Task: estimate the DFT (r2SCAN) result for a native Al interstitial in Mo3Al (Pm-3n) (remark: a host atom left its site as it relaxed; another form may be the real one).
Answer: point-defect relaxation volume from a 216-site supercell calculation 22.9 Å3 and d_min(defect–Mo) 2.21 Å

Q: What does DFT (r2SCAN) give for a vacancy of Be in wurtzite BeO (P63mc) (in its lowest form at each charge) (remark: not checked against measurements)?
A: The relaxation volume of the defect with charge 0 is 2.1 Å3, the slope of the defect formation energy versus biaxial strain in the (001) plane (tensile positive) for charge state 0 is -42 meV/%, the rate of change of the formation energy with uniaxial-stress tensile strain along [100], q = 0, lowest value over orientations is -25 meV/% and the strain derivative of the defect formation energy for uniaxial stress along [100] (tensile strain positive), charge state 0, maximum over defect orientations is -11 meV/%.

Task: estimate the DD-r²SCAN result for W substituting for In complexed with Zn on the Ga site in InGaZnO4 (P2/m) (cation-ordered cell, minimum-energy defect configuration for every charge state) (remark: not checked against measurements).
Answer: relaxation volume of the defect with charge 0 0.6 Å3

Q: What does hybrid DFT (HSE06) give for an interstitial Ru atom in alpha-Al2O3 (R-3c) (lowest-energy state along the hop path) (remark: a rival form or path lies close; not checked against measurements)?
A: The relaxation volume for q = +1, EF at the VBM is 16.1 Å3 and the Ω_rel for q = +1 with EF at the conduction-band minimum is 24.3 Å3.

Task: estimate the DD-r²SCAN result for N substituting for O complexed with Ti substituting for Hf in HfO2 (Pca2_1) (lowest formation energy configuration for each q) (remark: not checked against measurements).
Answer: relaxation volume for q = -1, EF at the VBM -1.3 Å3, Ω_rel for q = -1 with EF at the conduction-band minimum -3.1 Å3, slope of defect formation energy vs. (001) biaxial tensile strain, charge state -1, Fermi level at VBM 42 meV/% and formation energy strain slope, uniaxial tension ∥ [100], q = -1, EF − E_VBM = 0 21 meV/%

Task: estimate the DFT (PBEsol) result for a substitutional Ge impurity in body-centered cubic W (remark: this method missed its lab check).
Answer: relaxation volume -1.4 Å3, rate of change of formation energy with (110) in-plane biaxial tensile strain 33 meV/% and formation energy change per unit tensile strain under [100] uniaxial stress 12 meV/%

Q: What does DFT (r2SCAN) give for a substitutional Ni impurity in Al (Fm-3m)?
A: The point-defect relaxation volume from a 216-site supercell calculation is -9.4 Å3 and the d_min(defect–Al) is 2.75 Å.

Q: What does DFT (r2SCAN) give for an interstitial F atom in diamond (C) (lowest-energy state along the hop path) (remark: depends on the cell's size; a rival form or path lies close; this method missed its lab check)?
A: The relaxation volume for q = -1, EF at the VBM is 13.2 Å3 and the Ω_rel for q = -1 with EF at the conduction-band minimum is 12.4 Å3.